Simulation summary

Task: estimate the PBEsol result for PuZnPd [Imma].
Answer: N(E) within ~0.4 eV of E_F 2.025 states/eV per atom, spin polarization near E_F 67.50 %, largest on-site spin moment 5.094 Bohr magnetons and alloy formation enthalpy from the Fd-3m parent compounds PuZn2 and PuPd2 -60.20 meV/atom

Q: What does OFR2 give for S3 Zr2 [R-3, rhombohedral]?
A: The N(E) within ~0.4 eV of E_F is 0.448 states/eV per atom.

Q: What does MS0 give for a substitutional S impurity at the C site in C1 V2 [P-3m1, trigonal] (1-in-9 replacement)?
A: The N(E) within ~0.4 eV of E_F is 0.532 states/eV per atom.

Q: What does HSEsol give for a substitutional Ge impurity at the Bi site (9-fold site) in Bi3 Sr2 [C2/m, monoclinic] (1-in-15 replacement)?
A: The N(E) within ~0.4 eV of E_F is 0.342 states/eV per atom.